* amorphous HfO2 with 6.7 OH/nm², reaction O-H* + Ru(tmm)(CO)3 → O-Ru(CO)3(tmm·H)* (Ru(tmm)(CO)3 = tricarbonyl(trimethylenemethane)ruthenium) at a full inhibitor layer of acetylacetone (enol) (bound by Hacac + OH* → C5H7O2* + H2O; 3.3 per nm²), surface cell area 1.19 nm², p = 10 Pa: transition-state theory on r2SCAN+rVV10 (remark: not checked against measurements; a higher saddle may lie on the way; a surface atom is drawn up, over an unknown barrier; an unconfirmed saddle; one patch of a glass that a learned potential made; the product can fall back, so it assumes a further step that takes 1 s; with estimated vibrations) log10 of the net rate per site in s⁻¹ at 150 °C, for this reaction in the absence of competing ones -39.1, log10 of the net rate per site in s⁻¹ at 250 °C, for this reaction in the absence of competing ones -34.4, log10 of the net rate per site in s⁻¹ at 350 °C, for this reaction in the absence of competing ones -31.2
* bare Mo(110), reaction ZnEt2 → ZnEt* + Et* (ZnEt2 = diethylzinc), 1.12 nm² cell, gas at 10 Pa: transition-state theory on optB88-vdW//r2SCAN+rVV10 (remark: r2SCAN+rVV10 missed its lab check on sticking probabilities; the saddle may be that of another motion) log10 of the net rate per site in s⁻¹ at 150 °C, for this reaction in the absence of competing ones 4.4, log10 of the net rate per site in s⁻¹ at 250 °C, for this reaction in the absence of competing ones 4.3, log10 of the net rate per site in s⁻¹ at 350 °C, for this reaction in the absence of competing ones 4.2, log10 of the net rate per site in s⁻¹ at 450 °C, for this reaction in the absence of competing ones 3.0
* amorphous SiO2 with 4.1 OH per nm², carrying the product of O-H* + MoCp2H2 → O-MoH(C5H5)2* + H2, reaction MoH(C5H5)2* + H2 → MoH2(C5H5)* + CpH, 1.45 nm² cell, gas at 10 Pa: transition-state theory on r2SCAN+rVV10 (remark: not checked against measurements; from a constrained structure, not a true saddle; one patch of a glass that a learned potential made; the precursor's own reaction is doubtful; the slab has a lower form; with estimated vibrations) log10 of the net rate per site in s⁻¹ at 150 °C, for this reaction in the absence of competing ones -18.1, log10 of the net rate per site in s⁻¹ at 250 °C, for this reaction in the absence of competing ones -14.0, log10 of the net rate per site in s⁻¹ at 350 °C, for this reaction in the absence of competing ones -11.2, log10 of the net rate per site in s⁻¹ at 450 °C, for this reaction in the absence of competing ones -9.2
* native oxide of molybdenum, modeled as amorphous MoO3 with 4.1 OH per nm², reaction Ru(tmm)(CO)3 → Ru(tmm)(CO)2* + CO (Ru(tmm)(CO)3 = tricarbonyl(trimethylenemethane)ruthenium) at a full inhibitor layer of (dimethylamino)trimethylsilane (bound by SiMe3(NMe2) + H* → SiC3H9* + C2H7N; 2.7 per nm²), less one molecule per cell,, surface cell area 1.46 nm², p = 10 Pa: transition-state theory on r2SCAN+rVV10 (remark: not checked against measurements; a structure isn't fully relaxed; from a constrained structure, not a true saddle; one patch of a glass that a learned potential made; with estimated vibrations) log10 of the net rate per site in s⁻¹ at 150 °C, for this reaction in the absence of competing ones -13.2, log10 of the net rate per site in s⁻¹ at 250 °C, for this reaction in the absence of competing ones -10.8, log10 of the net rate per site in s⁻¹ at 350 °C, for this reaction in the absence of competing ones -9.0
* amorphous Si3N4 with 4.3 NH2 and 4.3 NH per nm², reaction N-H* + HfCpCl3 → N-Hf(C5H5)Cl2* + HCl (HfCpCl3 = trichloro(cyclopentadienyl)hafnium) at a full inhibitor layer of acetylacetone (enol) (bound by Hacac + NH2* → C5H7O2* + NH3; 3.4 per nm²), less one molecule per cell,, 1.16 nm² cell, gas at 10 Pa: transition-state theory on rev-vdW-DF2//r2SCAN+rVV10 (remark: not checked against measurements; from a constrained structure, not a true saddle; its edge-sharing tetrahedra may be unusually reactive; one patch of a glass that a learned potential made; the separated products may be too high; the slab has a lower form; with estimated vibrations) log10 of the net rate per site in s⁻¹ at 150 °C, for this reaction in the absence of competing ones -20.3, log10 of the net rate per site in s⁻¹ at 250 °C, for this reaction in the absence of competing ones -17.1, log10 of the net rate per site in s⁻¹ at 350 °C, for this reaction in the absence of competing ones -15.0
* pristine Ru(0001), reaction AlMe2(OiPr) → AlMe(OiPr)* + Me* (AlMe2(OiPr) = isopropoxodimethylaluminium) at a full inhibitor layer of butanethiol (bound by BuSH → C4H9S* + ½ H2; 5.7 per nm²), surface cell area 1.57 nm², p = 10 Pa: transition-state theory on r2SCAN+rVV10 (remark: not checked against measurements; an unconfirmed saddle; the inhibitors move aside, over an unknown barrier; the product can fall back, so it assumes a further step that takes 1 s; with estimated vibrations) log10 of the net rate per site in s⁻¹ at 150 °C, for this reaction in the absence of competing ones -29.8, log10 of the net rate per site in s⁻¹ at 250 °C, for this reaction in the absence of competing ones -27.1, log10 of the net rate per site in s⁻¹ at 350 °C, for this reaction in the absence of competing ones -25.2
* pristine Cu(111), reaction [C4H9S]* + AlMe3 → Me* + [C4H9S]AlMe2 (AlMe3 = trimethylaluminium) at a full inhibitor layer of butanethiol (bound by BuSH → C4H9S* + ½ H2; 6.1 per nm²), less one molecule per cell,, surface cell area 1.48 nm², p = 10 Pa: transition-state theory on optB88-vdW//r2SCAN+rVV10 (remark: not checked against measurements; with estimated vibrations) log10 of the net rate per site in s⁻¹ at 150 °C, for this reaction in the absence of competing ones -9.1, log10 of the net rate per site in s⁻¹ at 250 °C, for this reaction in the absence of competing ones -7.4, log10 of the net rate per site in s⁻¹ at 350 °C, for this reaction in the absence of competing ones -6.2
* bare CoSi2(111), ending in a Si-Co-Si trilayer, reaction HfCl4 → HfCl3* + Cl*, 1.10 nm² cell, gas at 10 Pa: transition-state theory on optB88-vdW//r2SCAN+rVV10 (remark: r2SCAN+rVV10 missed its lab check on sticking probabilities; a higher saddle may lie on the way; an unconfirmed saddle; the product can fall back, so it assumes a further step that takes 1 s; with estimated vibrations) log10 of the net rate per site in s⁻¹ at 150 °C, for this reaction in the absence of competing ones -2.6, log10 of the net rate per site in s⁻¹ at 250 °C, for this reaction in the absence of competing ones -4.6, log10 of the net rate per site in s⁻¹ at 350 °C, for this reaction in the absence of competing ones -5.9, log10 of the net rate per site in s⁻¹ at 450 °C, for this reaction in the absence of competing ones -6.9
* amorphous Si2N2O with 1.7 NH2, 3.4 OH and 3.4 NH per nm², reaction PH3 → PH2* + H* (with the H going to the surface's N or O, opening one of the surface's Si-N bonds), 1.18 nm² cell, gas at 10 Pa: transition-state theory on ωB97M-V//r2SCAN+rVV10 (remark: r2SCAN+rVV10 missed its lab check on sticking probabilities; its edge-sharing tetrahedra may be unusually reactive; one patch of a glass that a learned potential made; the product can fall back, so it assumes a further step that takes 1 s; the slab has a lower form) log10 of the net rate per site in s⁻¹ at 150 °C, for this reaction in the absence of competing ones -19.9, log10 of the net rate per site in s⁻¹ at 250 °C, for this reaction in the absence of competing ones -16.0, log10 of the net rate per site in s⁻¹ at 350 °C, for this reaction in the absence of competing ones -14.7, log10 of the net rate per site in s⁻¹ at 450 °C, for this reaction in the absence of competing ones -14.2
* bare TiN(100), reaction [C2H3O2]* + MoF6 → F* + [C2H3O2]MoF5* at a full inhibitor layer of acetic acid (bound by AcOH → C2H3O2* + ½ H2; 5.6 per nm²), 1.78 nm² cell, gas at 10 Pa: transition-state theory on optB88-vdW//r2SCAN+rVV10 (remark: not checked against measurements; each molecule is taken to wait as the bound ion; from a constrained structure, not a true saddle; its electronic state is in doubt; the adsorbed precursor is ionized, so this holds only at about one per cell; the product can fall back, so it assumes a further step that takes 1 s; with estimated vibrations) log10 of the net rate per site in s⁻¹ at 250 °C, for this reaction in the absence of competing ones -3.1, log10 of the net rate per site in s⁻¹ at 400 °C, for this reaction in the absence of competing ones -3.0, log10 of the net rate per site in s⁻¹ at 550 °C, for this reaction in the absence of competing ones -4.6
* pristine W(110), reaction Ru(tmm)(CO)3 → C7H5O3Ru* + H* (by C-H scission; Ru(tmm)(CO)3 = tricarbonyl(trimethylenemethane)ruthenium) at a full inhibitor layer of acetylacetone (enol) (bound by Hacac → C5H7O2* + ½ H2; 2.7 per nm²), surface cell area 1.48 nm², p = 10 Pa: transition-state theory on rev-vdW-DF2//r2SCAN+rVV10 (remark: not checked against measurements; assumes that the H is carried off; from a constrained structure, not a true saddle; the top may be a constrained point on the way into the layer; with estimated vibrations) log10 of the net rate per site in s⁻¹ at 150 °C, for this reaction in the absence of competing ones -30.6, log10 of the net rate per site in s⁻¹ at 250 °C, for this reaction in the absence of competing ones -25.5, log10 of the net rate per site in s⁻¹ at 350 °C, for this reaction in the absence of competing ones -22.0
* pristine Co(0001), reaction Ru(EtCp)2 → C14H17Ru* + H* (by C-H scission; Ru(EtCp)2 = bis(ethylcyclopentadienyl)ruthenium) at a full inhibitor layer of butanal (bound by butanal → C4H7O* + ½ H2; 6.1 per nm²), surface cell area 1.47 nm², p = 10 Pa: transition-state theory on optB88-vdW//r2SCAN+rVV10 (remark: not checked against measurements; a structure isn't fully relaxed; from a constrained structure, not a true saddle; the final products' energy is unknown; the inhibitors move aside, over an unknown barrier; with estimated vibrations) log10 of the net rate per site in s⁻¹ at 150 °C, for this reaction in the absence of competing ones -43.7, log10 of the net rate per site in s⁻¹ at 250 °C, for this reaction in the absence of competing ones -35.6, log10 of the net rate per site in s⁻¹ at 350 °C, for this reaction in the absence of competing ones -30.1
* Si(100)-(2×1), with one H on each dimer atom, reaction Si-H* + Si(nPr)(OMe)3 → Si-OMe* + SiH(nPr)(OMe)2 (Si(nPr)(OMe)3 = trimethoxy(propyl)silane), 1.18 nm² cell, gas at 10 Pa: transition-state theory on r2SCAN+rVV10 (remark: this method missed its lab check on sticking probabilities) log10 of the net rate per site in s⁻¹ at 150 °C, for this reaction in the absence of competing ones -14.3, log10 of the net rate per site in s⁻¹ at 250 °C, for this reaction in the absence of competing ones -12.4, log10 of the net rate per site in s⁻¹ at 350 °C, for this reaction in the absence of competing ones -11.1, log10 of the net rate per site in s⁻¹ at 450 °C, for this reaction in the absence of competing ones -10.1
* amorphous Al2O3 with 7.2 OH/nm², reaction O-H* + GaMe3 → O-GaMe2* + CH4 (GaMe3 = trimethylgallium), surface cell area 1.11 nm², p = 10 Pa: transition-state theory on optB88-vdW//r2SCAN+rVV10 (remark: r2SCAN+rVV10 missed its lab check on sticking probabilities; includes a surface proton's move; one patch of a glass that a learned potential made; the slab has a lower form) log10 of the net rate per site in s⁻¹ at 150 °C, for this reaction in the absence of competing ones 4.4, log10 of the net rate per site in s⁻¹ at 250 °C, for this reaction in the absence of competing ones 4.3, log10 of the net rate per site in s⁻¹ at 350 °C, for this reaction in the absence of competing ones 4.3, log10 of the net rate per site in s⁻¹ at 450 °C, for this reaction in the absence of competing ones 4.1
* amorphous Ta2O5 with 4.7 OH/nm², reaction Ru(tmm)(CO)3 → Ru(tmm)(CO)2* + CO (Ru(tmm)(CO)3 = tricarbonyl(trimethylenemethane)ruthenium) at a full inhibitor layer of aniline (bound by aniline + OH* → C6H6N* + H2O; 3.9 per nm²), less one molecule per cell,, surface cell area 1.27 nm², p = 10 Pa: transition-state theory on ωB97M-V//r2SCAN+rVV10 (remark: not checked against measurements; one patch of a glass that a learned potential made; the slab has a lower form; with estimated vibrations) log10 of the net rate per site in s⁻¹ at 150 °C, for this reaction in the absence of competing ones -16.1, log10 of the net rate per site in s⁻¹ at 250 °C, for this reaction in the absence of competing ones -13.2, log10 of the net rate per site in s⁻¹ at 350 °C, for this reaction in the absence of competing ones -11.2
* Cu2O(100) slab with 5.6 bridge-bonded OH per nm² (native Cu oxide model), reaction [C2H5O]* + Ru(EtCp)2 → EtCp* + [C2H5O]Ru(EtCp) (Ru(EtCp)2 = bis(ethylcyclopentadienyl)ruthenium) at a full inhibitor layer of ethanol (bound by EtOH + OH* → C2H5O* + H2O; 5.6 per nm²), surface cell area 1.43 nm², p = 10 Pa: transition-state theory on r2SCAN+rVV10 (remark: not checked against measurements; from a constrained structure, not a true saddle; the final products' energy is unknown; with estimated vibrations) log10 of the net rate per site in s⁻¹ at 150 °C, for this reaction in the absence of competing ones -60.4, log10 of the net rate per site in s⁻¹ at 250 °C, for this reaction in the absence of competing ones -49.0, log10 of the net rate per site in s⁻¹ at 350 °C, for this reaction in the absence of competing ones -41.1
* wurtzite CoO(0001) with 5.7 bridging OH per nm² (a model of cobalt's native oxide), reaction [C2H3O2]* + MoO2Cl2 → Cl* + [C2H3O2]MoO2Cl* at a full inhibitor layer of acetic acid (bound by AcOH + OH* → C2H3O2* + H2O; 5.7 per nm²), less one molecule per cell,, 1.40 nm² cell, gas at 10 Pa: transition-state theory on rev-vdW-DF2//r2SCAN+rVV10 (remark: not checked against measurements; from a constrained structure, not a true saddle; the product can fall back, so it assumes a further step that takes 1 s; this method nearly closes the oxide's gap; with estimated vibrations) log10 of the net rate per site in s⁻¹ at 250 °C, for this reaction in the absence of competing ones -10.8, log10 of the net rate per site in s⁻¹ at 400 °C, for this reaction in the absence of competing ones -9.5, log10 of the net rate per site in s⁻¹ at 550 °C, for this reaction in the absence of competing ones -10.1